Computed values

Q: What does HSE06 give for the Cu_{C} defect in diamond (carbon) (charge +1, spin 1, about C3v symmetry, nucleus: C with 4 C at 1.49 to 1.56 Å, 2.57 Å from the atom with the most spin, mean of 6 alike)?
A: The ¹³C hyperfine A-tensor eigenvalue closest to zero is -2.77 MHz, the A(¹³C) principal value (second largest in magnitude) is -6.07 MHz, the ¹³C hyperfine principal value A_zz (largest in magnitude) is -7.20 MHz and the core-polarization contribution to the ¹³C isotropic hyperfine coupling constant is -0.18 MHz.

Task: estimate the HSE06 result for P on Si's site next to interstitial C in 4H-SiC (space group P63mc) (4H polytype, charge 0, spin 1/2, on the hexagonal site of Si, about Cs symmetry, nucleus: C with 1 C at 1.40 Å and 3 Si at 1.83 to 1.88 Å, 1.4 Å from the atom with the most spin).
Answer: ¹³C hyperfine A-tensor eigenvalue closest to zero -15.7 MHz, A(¹³C) principal value (second largest in magnitude) -18.2 MHz, ¹³C hyperfine principal value A_zz (largest in magnitude) 19.7 MHz and core-polarization contribution to the ¹³C isotropic hyperfine coupling constant -12.1 MHz